{"compound": "rhombohedral Ge3C", "space_group": "R-3m, no. 166", "system": "(0001) biaxial strain, ε = +0.8%", "method": "HISS", "density of states within about 0.2 eV of the Fermi energy [states/eV per atom]": 0.046, "strain energy [meV/atom]": 1.691, "mean in-plane normal stress in the tension-positive convention [GPa]": 1.986}
{"compound": "tetragonal CaCuO2", "space_group": "P4/mmm, no. 123", "system": "-1% uniaxial deformation along [100]", "method": "HSE", "density of states within about 0.2 eV of the Fermi energy [states/eV per atom]": 0.139, "strain energy [meV/atom]": 0.693, "uniaxial stress σ (positive in tension) [GPa]": -1.929}
{"compound": "trigonal Al4N3Sb", "space_group": "P3m1, no. 156", "system": "at a pressure of 3 GPa", "method": "r²SCAN", "density of states within about 0.2 eV of the Fermi energy [states/eV per atom]": 0.114}
{"compound": "orthorhombic AgAl7", "space_group": "Cmmm, no. 65", "method": "LDA", "density of states within about 0.2 eV of the Fermi energy [states/eV per atom]": 0.326}
{"compound": "tetragonal AuInSn", "space_group": "P42/mmc, no. 131", "method": "PBEsol+D3", "density of states within about 0.2 eV of the Fermi energy [states/eV per atom]": 0.348}
{"compound": "cubic niobium monoxide (NbO)", "space_group": "Pm-3m, no. 221", "method": "LDA", "density of states within about 0.2 eV of the Fermi energy [states/eV per atom]": 0.375}
{"compound": "Cu3Sn", "space_group": "I4/mmm", "method": "LDA", "density of states within about 0.2 eV of the Fermi energy [states/eV per atom]": 0.245}
{"compound": "rhombohedral RbReCl6", "space_group": "R-3, no. 148", "system": "(10-10) biaxial strain, ε = -1%", "method": "GGA-PBEsol", "density of states within about 0.2 eV of the Fermi energy [states/eV per atom]": 0.561, "spin polarization around the Fermi energy [%]": 99.97, "maximum local spin moment [Bohr magnetons]": 1.251, "strain energy [meV/atom]": 0.339, "mean in-plane normal stress in the tension-positive convention [GPa]": -0.233}
{"compound": "tetragonal SrAgPd2Ga", "space_group": "I-4m2, no. 119", "method": "r²SCAN", "density of states within about 0.2 eV of the Fermi energy [states/eV per atom]": 0.375, "intraband plasma frequency ω_p (isotropic average) [eV]": 4.050, "basal-plane Drude plasma energy ħω_p [eV]": 4.674, "direction-averaged ρλ [10⁻¹⁶ Ω m²]": 19.07, "basal-plane ρλ [10⁻¹⁶ Ω m²]": 14.76}
{"compound": "CuSiAsSe", "space_group": "R3m", "method": "r²SCAN", "density of states within about 0.2 eV of the Fermi energy [states/eV per atom]": 0.065}
{"compound": "MgCu2Ga", "space_group": "P4/mmm", "system": "+2.4% shear strain between [100] and [001]", "method": "LDA", "density of states within about 0.2 eV of the Fermi energy [states/eV per atom]": 0.276, "⟨v_F⟩ [10⁵ m/s]": 10.70}
{"compound": "tetragonal AuSn2In", "space_group": "I4/mmm, no. 139", "method": "r²SCAN", "density of states within about 0.2 eV of the Fermi energy [states/eV per atom]": 0.386, "intraband plasma frequency ω_p (isotropic average) [eV]": 8.517, "basal-plane Drude plasma energy ħω_p [eV]": 8.425, "Drude ħω_p (c-axis component) [eV]": 8.698, "direction-averaged ρλ [10⁻¹⁶ Ω m²]": 9.392, "basal-plane ρλ [10⁻¹⁶ Ω m²]": 9.523}
{"compound": "tetragonal Hf3TiPd2", "space_group": "P4mm, no. 99", "method": "HSE12s", "density of states within about 0.2 eV of the Fermi energy [states/eV per atom]": 0.574, "G_H [GPa]": 50.51, "modulus of elasticity (Hill average) [GPa]": 135.4, "single-crystal elastic constant C11 [GPa]": 236.2, "single-crystal elastic constant C12 [GPa]": 75.03, "single-crystal elastic constant C13 [GPa]": 127.3}
{"compound": "orthorhombic La2In3Ge", "space_group": "Pmm2, no. 25", "method": "AM05", "remark": "doubtful", "density of states within about 0.2 eV of the Fermi energy [states/eV per atom]": 0.515}
{"compound": "rhombohedral Au2Ga2Se3Te", "space_group": "R3m, no. 160", "method": "r2SCAN+D3(BJ)", "density of states within about 0.2 eV of the Fermi energy [states/eV per atom]": 0.342}
{"compound": "orthorhombic RuRhPtAl3", "space_group": "Amm2, no. 38", "method": "r2SCAN+SOC", "density of states within about 0.2 eV of the Fermi energy [states/eV per atom]": 0.205}